Calculated properties

Compound	Space group	Case	Functional	Remark	Highest optical phonon frequency at Γ [cm⁻¹]
PtIn2	Fm-3m	+0.75% uniaxial strain along [110]	HSE06	without LO-TO splitting	138